Computed values

PBEsol predicts that the point defect Nb_Pb (6-fold site) in Pb3O4 (P42/mbc) (1/12 substitution) (remark: doubtful: the cell isn't fully relaxed) has a total spin magnetic moment of the cell of 0.475 Bohr magnetons and a maximum site-projected spin moment of 0.081 Bohr magnetons.
SCAN gives the point defect La_Ca in Ca2TeF2 (I4/mmm) (1/10 substitution) a total spin magnetic moment of the cell of 1 Bohr magnetons and a maximum site-projected spin moment of 0.319 Bohr magnetons.
PBEsol predicts that the point defect Cu_i^{×} in SrCa2CuF8 (P-1) (36-atom host supercell) has a total spin magnetic moment of the cell of 2 Bohr magnetons and a maximum site-projected spin moment of 0.468 Bohr magnetons.
HSE12s predicts that Zn substituting for Ni in Rh3Ni (Pm-3m) (1 in 8) (remark: doubtful) has a total spin magnetic moment of the cell of 23.39 Bohr magnetons.
r2SCAN gives the point defect Ti_Gd in GdVO4 (I41/amd) (1/6 substitution) a total spin magnetic moment of the cell of 36 Bohr magnetons and a maximum site-projected spin moment of 6.934 Bohr magnetons.
r2SCAN gives the point defect As_Se (site 3 of 3) in Cs2La2SSe3 (P3m1) (1/12 substitution) a total spin magnetic moment of the cell of 1 Bohr magnetons and a maximum site-projected spin moment of 0.559 Bohr magnetons.
optPBE-vdW predicts that Ge substituting for S (site 1 of 3) in 6H-ZnS (P63mc) (1 in 24) (remark: doubtful: the moment doesn't fit the electron count, so bands are partly filled on this k-mesh) has a total spin magnetic moment of the cell of 0.629 Bohr magnetons and a maximum site-projected spin moment of 0.165 Bohr magnetons.
PBEsol gives In substituting for Cd (site 1 of 5) in Cd5STe4 (Cm) (1 in 15) (remark: doubtful: the moment doesn't fit the electron count, so bands are partly filled on this k-mesh) a total spin magnetic moment of the cell of 0.553 Bohr magnetons and a maximum site-projected spin moment of 0.046 Bohr magnetons.
optB88-vdW predicts that the point defect Ni_Zn (site 1 of 4) in CdZn7O8 (Amm2) (1/14 substitution) has a total spin magnetic moment of the cell of 2.031 Bohr magnetons and a maximum site-projected spin moment of 1.574 Bohr magnetons.
PBEsol gives a vanadium substitutional on Si in X1-La2SiO5 (1/4 substitution) a total spin magnetic moment of the cell of 1 Bohr magnetons and a maximum site-projected spin moment of 0.649 Bohr magnetons.
r2SCAN+rVV10 gives a neutral V-on-Ni antisite in Ni2VPO7 (Cm) (33-atom cell) a total spin magnetic moment of the cell of 13 Bohr magnetons and a maximum site-projected spin moment of 1.692 Bohr magnetons.
LDA+U predicts that the point defect Gd_Mo in 2H-MoS2 (1/8 substitution) (remark: doubtful) has a total spin magnetic moment of the cell of 9.048 Bohr magnetons and a maximum site-projected spin moment of 6.977 Bohr magnetons.
r2SCAN predicts that the point defect V_P^{×} (next to 1 Al and 3 Ga) in Ga5AlN4P2 (R3) (24-atom host supercell) (remark: doubtful) has a total spin magnetic moment of the cell of 0.440 Bohr magnetons and a maximum site-projected spin moment of 0.036 Bohr magnetons.
rVV10 gives the point defect V_S^{×} in MoSTe (P-6m2) (54-atom host supercell) (remark: doubtful: the moment doesn't fit the electron count, so bands are partly filled on this k-mesh) a total spin magnetic moment of the cell of 2.944 Bohr magnetons and a maximum site-projected spin moment of 0.670 Bohr magnetons.
LDA predicts that the point defect Mn_Ti^{×} in TiMnO4 (P2/c) (24-atom host supercell) (remark: not the ground state) has a total spin magnetic moment of the cell of 15 Bohr magnetons and a maximum site-projected spin moment of 2.657 Bohr magnetons.
mBEEF gives the point defect W_Cr in VMo2CrO6 (R3) (1/4 substitution) (remark: doubtful: the moment doesn't fit the electron count, so bands are partly filled on this k-mesh) a total spin magnetic moment of the cell of 3.492 Bohr magnetons and a maximum site-projected spin moment of 2.205 Bohr magnetons.
PBEsol gives the point defect P_O (site 1 of 2) in La2PbTiO6 (R3) (1/24 substitution) a total spin magnetic moment of the cell of 1 Bohr magnetons and a maximum site-projected spin moment of 0.265 Bohr magnetons.
PBEsol gives the point defect Ge_Nb in wolframite-type ScNbO4 (1/8 substitution) a total spin magnetic moment of the cell of 1 Bohr magnetons and a maximum site-projected spin moment of 0.224 Bohr magnetons.
TASK predicts that Rh substituting for Zr (8-fold site) in Zr3GeO8 (I-42m) (1 in 6) has a total spin magnetic moment of the cell of 1 Bohr magnetons and a maximum site-projected spin moment of 0.661 Bohr magnetons.
LDA+U predicts that the point defect Mn_Ru in half-Heusler VRuSb (1/8 substitution) (remark: doubtful) has a total spin magnetic moment of the cell of 0.999 Bohr magnetons and a maximum site-projected spin moment of 3.416 Bohr magnetons.
PBEsol gives a neutral Ti vacancy (site 3 of 5) in BaTi5O11 (P21/c) (68-atom cell) a total spin magnetic moment of the cell of 4 Bohr magnetons and a maximum site-projected spin moment of 0.690 Bohr magnetons.
LDA gives the point defect Mg_Ti in anatase TiO2 (1/10 substitution) (remark: doubtful: the moment doesn't fit the electron count, so bands are partly filled on this k-mesh) a total spin magnetic moment of the cell of 1.468 Bohr magnetons and a maximum site-projected spin moment of 0.109 Bohr magnetons.
r2SCAN predicts that the point defect P_O (4-fold site) in MgCuVO4 (Cmcm) (1/16 substitution) has a total spin magnetic moment of the cell of 1 Bohr magnetons and a maximum site-projected spin moment of 0.247 Bohr magnetons.
r2SCAN gives a neutral F interstitial in Ba3ZrTi2O9 (P-3m1) (30-atom cell) a total spin magnetic moment of the cell of 0.994 Bohr magnetons and a maximum site-projected spin moment of 0.214 Bohr magnetons.
optB86b-vdW gives a neutral As interstitial in Ga3Al2As3Sb2 (Imm2) (30-atom cell) (remark: doubtful) a total spin magnetic moment of the cell of 0.293 Bohr magnetons and a maximum site-projected spin moment of 0.037 Bohr magnetons.
PBEsol gives Mn substituting for Si in β-MoSi2 (P6222) (1 in 18) (remark: doubtful: the moment doesn't fit the electron count, so bands are partly filled on this k-mesh) a total spin magnetic moment of the cell of 3.599 Bohr magnetons and a maximum site-projected spin moment of 3.066 Bohr magnetons.
HSE06 gives the point defect Sb_Nb in NbMoSeTe3 (P3m1) (1/4 substitution) a total spin magnetic moment of the cell of 0.000 Bohr magnetons and a maximum site-projected spin moment of 0.000 Bohr magnetons.
r2SCAN gives the point defect Br_O (site 1 of 3) in Mg3V2O8 (Cmce) (1/16 substitution) a total spin magnetic moment of the cell of 1 Bohr magnetons and a maximum site-projected spin moment of 0.747 Bohr magnetons.
mTASK predicts that Sn substituting for Al in H6AlO4I (C2/c) (1 in 4) has a total spin magnetic moment of the cell of 1 Bohr magnetons and a maximum site-projected spin moment of 0.504 Bohr magnetons.
r2SCAN gives Mo substituting for Ag in chalcopyrite AgAlS2 (I-42d) (1 in 8) a total spin magnetic moment of the cell of 5 Bohr magnetons and a maximum site-projected spin moment of 3.308 Bohr magnetons.
LDA gives the point defect Si_Al in Ni2CuAl (R-3m) (with 25% silicon) (remark: doubtful) a total spin magnetic moment of the cell of 0.063 Bohr magnetons.
ωB97X predicts that the point defect B_C in simple hexagonal graphite (C) (1/36 substitution) (remark: doubtful) has a total spin magnetic moment of the cell of 0.000 Bohr magnetons and a maximum site-projected spin moment of 0.000 Bohr magnetons.